ordered La$_4$Si$_{0.5}$Ge$_{2.5}$ (I-4, tetragonal) by r2SCAN meta-GGA → lattice parameter a 9.391 Å, lattice parameter c 9.382 Å
zirconium(II) iodide (ZrI$_2$), 2D slab by DFT-LDA → valence band maximum below the vacuum level 4.08 eV
Y$_4$AsPSe$_2$ (P2/m, monoclinic), neutral Se on the As site, 32 atoms per supercell by r2SCAN+SOC → DOS within ~0.4 eV of E$_F$ 0.327 states/eV per atom
OsO$_2$Cl$_2$, F dopant on a Cl site in a sheet, substituted fraction x = 1/8 by r2SCAN meta-GGA (remark: doubtful) → max. atomic spin moment m$_s$ 0.531 μB
Th$_2$S$_2$SeH$_2$, Ce dopant on a Th site in a sheet, dopant: Ce, 25% by r2SCAN meta-GGA (remark: doubtful) → E$_{vac}$ − E$_{CBM}$ 6.21 eV
CsAgCl$_3$ (I4/mmm, tetragonal), neutral missing Cl atom (5-fold site), 40 atoms per supercell by r2SCAN+SOC → DOS within ~0.4 eV of E$_F$ 0.238 states/eV per atom
Ni$_2$AuCuSn$_4$ (P-3m1, trigonal), Zn dopant on a Sn site (next to 3 Cu and 3 Ni), substituted fraction x = 1/16 by HSE06 hybrid DFT → ΔE$_{sub}$ 0.67 eV
TiNb$_2$Mo (F-43m, cubic), (110)-oriented surface, 4.5-Å-thick slab by GGA-PBEsol → DOS within ~0.2 eV of E$_F$ 1.468 states/eV per atom
Al$_4$P$_2$AsSb (P3m1, trigonal), neutral interstitial P, 72 atoms per supercell by r2SCAN meta-GGA → maximum host-atom displacement 1.540 Å
PdAu$_8$ (I4/mmm, tetragonal) by r2SCAN meta-GGA → formation energy -0.05 eV/atom
CdZn$_2$HgTe$_4$ (I-4, tetragonal) by GGA-PBEsol → calculated VBM–CBM gap 0.49 eV
GaS (R-3m), Al substituting for S, 1 in 26 by rVV10 → cell spin magnetic moment 1 μB, max. atomic spin moment m$_s$ 0.132 μB
CoNbGe$_2$ (P4/nmm, tetragonal), (101)-oriented surface, 13.5-Å-thick slab by HSE03 (remark: doubtful: it includes the strain energy of another functional's geometry) → γ$_{surf}$ 1.93 J m-2
Sn4S6SeTe (P3m1), Al substituting for Sn (site 4 of 4), 1 in 16 by PET-OMAD-S (machine-learned potential) (remark: doubtful: it includes the strain energy of another functional's geometry) → ΔE$_{sub}$ -0.78 eV
Au$_5$Zn$_4$Ge (P4/mmm, tetragonal), (101)-oriented surface, 12.5-Å-thick slab by r2SCAN meta-GGA → DOS within ~0.2 eV of E$_F$ 0.258 states/eV per atom
MnCd$_{15}$As$_{32}$ (I222, orthorhombic) by r2SCAN+rVV10 → max. atomic spin moment m$_s$ 4.509 μB